According to r2SCAN meta-GGA, the (121) face of Cu3IrLa2 (Pmmn, no. 59) has a work function of 3.2 eV.
At the r2SCAN meta-GGA level, the (20-21) face of CuLa3S7Si (P63, no. 173) shows a surface energy of 0.7 J/m2.
At the r2SCAN+D4 level, SeTa4Te (P4mm, no. 99) shows a formation energy of -0.4 eV/atom.
According to r2SCAN meta-GGA, Ag3SbO4 (P4122) has a volume of 14 Å³/atom.